Simulation summary

| Compound | Space group | Theory | Result |
|---|---|---|---|
| rhombohedral CuGa4Pd2Sr | R-3m, No. 166 | r2SCAN | Pd 4d orbital occupancy per atom 9.3; occupied Pd 4d band center relative to the Fermi level -3.71 eV; Cu 3d orbital occupancy per atom 9.7; occupied Cu 3d band center relative to the Fermi level -3.67 eV; Ga 4s orbital occupancy per atom 1.2; occupied Ga 4s band center relative to the Fermi level -6.53 eV |
| orthorhombic C4H9NO3 | P2_12_12_1, No. 19 | r2SCAN+rVV10 | C 2p orbital occupancy per atom 2.6; VBM-referenced center of mass of the occupied C 2p partial DOS -5.02 eV; H 1s orbital occupancy per atom 0.6; VBM-referenced center of mass of the occupied H 1s partial DOS -5.66 eV; O 2p orbital occupancy per atom 4.7; VBM-referenced center of mass of the occupied O 2p partial DOS -3.03 eV |